HSE06 predicts that tungsten(III) oxide (W$_2$O$_3$) (space group R$\bar{3}$c, no. 167) (remark: doubtful: it includes the strain energy of another functional's geometry) has an E$_f$ of -1.49 eV atom⁻¹.